With PW6B95-D3(BJ)//ωB97X-D3(BJ), we obtain for the exit-channel complex of the gas-phase SiHCl₃ + In(CH₃)₃ → SiHCl₂CH₃ + In(CH₃)₂Cl ligand exchange (S = 0) (remark: not checked against measurements) an enthalpy at 298 K with respect to the infinitely separated reactants of -118.5 kJ mol⁻¹.
With harmonic transition-state theory on r²SCAN+rVV10//rev-vdW-DF2, we obtain for HCHO* → HCO* + H* on Mo(110) precovered with 12.5 CO/nm² (surface cell area 1.12 nm²) (remark: the same calculation in rev-vdW-DF2 missed its lab check on clean surfaces' barriers; the barrier may be too high, as the path starts above the reactants' lowest state) a log10(k_f/s⁻¹) at 200 °C of 8.7, a log10(k_f/s⁻¹) at 300 °C of 9.5, a log10(k_f/s⁻¹) at 400 °C of 10.1 and a log10 of the reverse rate constant in s⁻¹ at 300 °C, per site at unit coverages of 3.2.
Calculations on the gas-phase dissociation CrO2Et2 → CrO2Et + C2H5 with PBE0-D3(BJ)//ωB97X-D3(BJ) (remark: not checked against measurements; the double hybrid and the other functionals disagree) yield an energy required to break the bond at T = 0 K of 1.76 eV.
Calculations on an O atom (bonded to 2 In and 1 Ga; 1.71 Å from the defect) at an O vacancy (charge +2; the missing O was bonded to 2 In and 2 Ga; nearest metals Ga at 2.1 Å, In at 2.3 Å, Ga at 2.4 Å, In at 2.7 Å and Ga at 3.3 Å) in amorphous 2:3:1 indium-gallium-zinc oxide with r2SCAN (remark: such values missed their lab check; a learned potential made the glass) yield a C_Q(¹⁷O) of 4.29 MHz and a η (EFG) of 0.65.
Calculations on the reaction Hf-O-H* + SiCl4 → Hf-O-SiCl3* + HCl (next cycle's ligand exchange; following O-H* + HfCl4 → O-HfCl3* + HCl and then O-HfCl3* + H2O → O-HfCl2(OH)* + HCl and then O-HfCl2(OH)* + H2O → O-HfCl(OH)2* + HCl and then O-HfCl(OH)2* + H2O → O-Hf(OH)3* + HCl; the grafted Hf is bonded to one O and one OH of the surface) on low-cristobalite SiO₂(101) with 4.9 single silanol groups per square nanometre (1.63 nm² surface cell) with ωB97M-V//r²SCAN+rVV10 (remark: r2SCAN+rVV10 missed its lab check on barriers) yield a transition-state energy relative to the separated reactants of -0.20 eV.
Calculations on one impact of a neutral 5 eV H atom on surface obtained by adding 13.5 F atoms per nm² to pristine Si(100) with tilted dimers in p(2×2) order (0° incidence (along the normal), aimed 0.1 Å from the top Si atom, passing an F 0.8 Å above the top at 1.30 Å and another F 0.6 Å above the top at 1.50 Å, slab temperature 0 K) with r²SCAN molecular dynamics (remark: not checked against measurements; one trajectory, not a mean) yield a number of ruptured substrate bonds in the final configuration of 0.00.
With r²SCAN ΔSCF on r²SCAN+rVV10 geometries, we obtain for a C atom (in C2H6Ga; bonded to 3 H and Ga; one of 2 alike) of the adsorbed product of the step N-H* + GaMe3 → N-GaMe2* + CH4 on (NH₂ + H)/GaN(101̄0) (one Ga-NH₂ bond per top Ga, one N-H bond per top N) (at a coverage of 1.01/nm²) (remark: not checked against measurements; the product may have lower forms) a C 1s BE shift relative to C coordinated to 3 H and one Ga in trimethylgallium (TMG) vapor of -1.62 eV, an initial-state part of the C 1s binding-energy shift relative to C bonded to 3 H and Ga in gas-phase GaMe3 of -0.20 eV and a final-state part of the C 1s binding-energy shift vs. C bonded to 3 H and Ga in gas-phase TMGa of -1.42 eV.
With B3LYP-D4/C-PCM with no outer waters, we obtain for Bi(C₂H₄NO₂)₂(H₂O)₃⁺ (aq) (roughly pentagonal bipyramidal, singlet, ligand bound by 2 amine N and 2 carboxyl O; ligand, in any protonation state: glycinate) a highest harmonic frequency of 3837 1/cm.
Calculations on lanthanum-site yttrium complexed with a native oxygen interstitial in hexagonal lanthanum sesquioxide in P3̄m1 (net charge -2, at the O lattice position having 4 La atoms 2.37 to 2.45 Å away) with r2SCAN (remark: such values missed their lab check) yield an initial-state O 1s BE shift vs. pristine bulk (one atom, 1.1 Å from defect center) of -0.66 eV, an initial-state O 1s BE shift vs. pristine bulk (one atom, 1.9 Å from defect center) of -0.60 eV, an initial-state O 1s BE shift vs. pristine bulk (one atom, 3.1 Å from defect center) of -0.10 eV, an initial-state O 1s BE shift vs. pristine bulk (one atom, 3.3 Å from defect center) of -0.49 eV, an initial-state O 1s BE shift vs. pristine bulk (one atom, 3.4 Å from defect center) of -0.40 eV and an initial-state O 1s BE shift vs. pristine bulk (one atom at 4.4 Å from the defect center, lower-valued of 2 distinct environments there) of -0.46 eV.
Calculations on gas-phase electron-impact dipolar dissociation of SbCl₃(C5H5N) to SbCl₂(C5H5N)⁺ + Cl⁻ + e⁻ (py: pyridine) with B2GP-PLYP-D3(BJ)//ωB97X-D3(BJ) (remark: not checked against measurements) yield a thermodynamic threshold (T = 0 K) of 5.81 eV.
Calculations on an ordered monolayer of the alcohol C4H10O (R-OH → RO* + ½ H2, R = butyl) on bare Al(111) surface (4.84 molecules/nm², 1 per cell) with optB88-vdW on rev-vdW-DF2 geometries (remark: not checked against measurements; a thicker slab binds a little more weakly) yield a per-molecule reaction energy ΔE_r (from the uncoated surface and gaseous reactant, ΔE_r < 0 favorable) of -1.66 eV.
With r²SCAN on r²SCAN+rVV10 geometries, we obtain for a surface O atom (bonded to 3 Hf, and to Hf of the adsorbate; 0.3 Å below the adsorbate-free surface's top heavy atom) beside intact adsorbed HfI4 on bare, unpassivated (1̄11) surface of the monoclinic polymorph of HfO₂ (at a coverage of 0.76/nm²) an O Bader charge (ground state) of -1.34 e and a Bader charge of O with the core hole (hole charge included) of -0.83 e.